IrPS in Pca21, No. 29
functional: r2SCAN shifted to the HSE06 gap
direct optical absorption onset E_onset at 1 μm⁻¹: 3.33 eV
calculated E_onset − Eg: 0.76 eV
direct optical absorption onset E_onset at 10 μm⁻¹: 3.41 eV
589 nm absorption coefficient due to k-conserving transitions: 0.00 per μm
ideal solar cell efficiency for a 0.5 μm thick absorber with direct absorption only: 1.5 %

RbBBr4 in Cmcm, No. 63
functional: r2SCAN+rVV10 shifted to the HSE06 gap
direct optical absorption onset E_onset at 1 μm⁻¹: 6.15 eV
calculated E_onset − Eg: 0.21 eV
direct optical absorption onset E_onset at 10 μm⁻¹: 6.60 eV
589 nm absorption coefficient due to k-conserving transitions: 0.00 per μm
ideal solar cell efficiency for a 0.5 μm thick absorber with direct absorption only: 0.0 %